{"compound": "Nd2Ni2In", "space_group": "P4/mbm", "system": "(110) surface, ending in half a plane of Nd over 2 In", "method": "DFT-r2SCAN", "workfunction [eV]": 3.59}
{"compound": "Ca₂Pt₄Ga₃Al(001) surface", "space_group": "No. 115", "system": "top layer Ca, then Pt", "method": "DFT-r2SCAN", "workfunction [eV]": 2.34}
{"compound": "Sc3Ni2Si4", "space_group": "Pnma", "system": "(001) surface, ending in Sc over Ni", "method": "DFT-r2SCAN", "workfunction [eV]": 3.12}
{"compound": "cubic Laves phase ScFe₂(110) surface", "system": "top layer ScFe, then Fe", "method": "DFT-r2SCAN", "workfunction [eV]": 3.48}
{"compound": "HfRh₄Al₃(10-11) surface", "space_group": "No. 166", "system": "top layer Al, then Rh and Al", "method": "DFT-r2SCAN", "workfunction [eV]": 4.25}
{"compound": "Ti₂In₂N(10-11) surface", "space_group": "No. 166", "system": "top layer Ti, then N", "method": "DFT-r2SCAN", "workfunction [eV]": 3.35}
{"compound": "Er₅Au₂Bi(101) surface", "space_group": "No. 140", "system": "top layer half a plane of Er, then Er and Er", "method": "DFT-r2SCAN", "workfunction [eV]": 2.99}
{"compound": "BaAl4", "space_group": "I4/mmm", "system": "(001) surface, ending in Al over 2 Al", "method": "DFT-r2SCAN", "workfunction [eV]": 4.01}
{"compound": "Sc₂Ni(110) surface", "space_group": "No. 227", "system": "top layer Ni, then 2 Sc", "method": "DFT-r2SCAN", "workfunction [eV]": 3.27}
{"compound": "Ca₂Pd₃In(0001) surface", "space_group": "No. 166", "system": "top layer half a plane of In, then Ca", "method": "DFT-r2SCAN", "workfunction [eV]": 3.08}
{"compound": "full-Heusler Co₂MnSi(100) surface", "system": "top layer MnSi, then 2 Co", "method": "DFT-r2SCAN", "workfunction [eV]": 3.59}
{"compound": "SrCaSnN(150) surface", "space_group": "No. 63", "system": "top layer Sn, then SrCa", "method": "DFT-r2SCAN", "workfunction [eV]": 2.85}
{"compound": "L10 NbIr(100) surface", "system": "top layer half a plane of Ir, then Nb", "method": "DFT-r2SCAN", "workfunction [eV]": 4.31}
{"compound": "ScCo₃C(111) surface", "space_group": "No. 221", "system": "top layer half a plane of C, then ScCo₃", "method": "DFT-r2SCAN", "workfunction [eV]": 4.24}
{"compound": "CrB-type YGe(010) surface", "system": "top layer Y, then Ge", "method": "DFT-r2SCAN", "workfunction [eV]": 2.48}
{"compound": "Mn₂VGa(111) surface", "space_group": "No. 225", "system": "top layer Mn, then Ga", "method": "DFT-r2SCAN", "workfunction [eV]": 3.29}
{"compound": "TmNi4In", "space_group": "F-43m", "system": "(100) surface, ending in half a plane of Tm over 2 Ni", "method": "DFT-r2SCAN", "workfunction [eV]": 3.36}
{"compound": "Y₃Au₂Al(100) surface", "space_group": "No. 123", "system": "top layer Au₂Al, then 3 Y", "method": "DFT-r2SCAN", "workfunction [eV]": 4.37}
{"compound": "TaVB3", "space_group": "Cmcm", "system": "(131) surface, ending in B over B and VB", "method": "DFT-r2SCAN", "workfunction [eV]": 4.56}
{"compound": "BaPt₂InSn(001) surface", "space_group": "No. 11", "system": "top layer half a plane of Ba, then Sn", "method": "DFT-r2SCAN", "workfunction [eV]": 1.92}
{"compound": "CdSiAs₂(100) surface", "space_group": "No. 115", "system": "top layer CdAs, then SiAs", "method": "DFT-r2SCAN", "workfunction [eV]": 4.79}
{"compound": "ErCu₄Au(111) surface", "space_group": "No. 216", "system": "top layer Er, then Cu", "method": "DFT-r2SCAN", "workfunction [eV]": 3.16}
{"compound": "InTaSe₂(10-11) surface", "space_group": "No. 187", "system": "top layer In, then Se", "method": "DFT-r2SCAN", "workfunction [eV]": 4.59}
{"compound": "LaRhSn", "space_group": "P-62m", "system": "(11-20) surface, ending in La over 3 Rh", "method": "DFT-r2SCAN", "workfunction [eV]": 3.33}
{"compound": "double perovskite Sr₂CaReO₆(10-1) surface", "system": "top layer O, then O", "method": "DFT-r2SCAN", "workfunction [eV]": 3.20}
{"compound": "AsTeSe₄(11-1) surface", "space_group": "No. 12", "system": "top layer half a plane of Se, then Se", "method": "r2SCAN+rVV10", "workfunction [eV]": 5.24}
{"compound": "Ba₂CoRhGa₆(0001) surface", "space_group": "No. 166", "system": "top layer Rh, then Ba", "method": "DFT-r2SCAN", "workfunction [eV]": 2.77}
{"compound": "CeAuGe(10-10) surface", "space_group": "No. 186", "system": "top layer half a plane of Ce, then AuGe", "method": "DFT-r2SCAN", "workfunction [eV]": 1.88}
{"compound": "β-Ti3Au", "space_group": "Pm-3n", "system": "(100) surface, ending in Ti over Ti2Au", "method": "DFT-r2SCAN", "workfunction [eV]": 3.46}
{"compound": "Li₂₃Sr₆(100) surface", "space_group": "No. 225", "system": "top layer half a plane of Li, then Li₃Sr₄", "method": "DFT-r2SCAN", "workfunction [eV]": 2.86}
{"compound": "Ag₂Ga(0001) surface", "space_group": "No. 189", "system": "top layer Ag₃Ga₂, then Ag₃Ga", "method": "DFT-r2SCAN", "workfunction [eV]": 4.21}
{"compound": "Ca₂RhCuGa(110) surface", "space_group": "No. 44", "system": "top layer Ga, then Ca", "method": "DFT-r2SCAN", "workfunction [eV]": 3.36}